First-principles data

Compound & Symmetry & Case & Method & Result \\
\hline
Ge & - & nearest-neighbor Al$_{Ge}$–Li$_{i}$ pair, at the measured lattice, charge 0, C3v symmetry & GGA-PBEsol & Li-Al bond distance at the defect in the 64-site cell with one k-point 2.555 Å; average Al–Ge bond length (4 bonds of the defect Al, 64-site supercell, single k-point) 2.464 Å \\
diamond cubic Si & Fd-3m & Al on Si's site next to interstitial Li, charge 0, C3v symmetry & HSE06 at r2SCAN's lattice & Li-Al bond distance at the defect in the 64-site cell with one k-point 2.428 Å; average Al–Si bond length (4 bonds of the defect Al, 64-site supercell, single k-point) 2.435 Å \\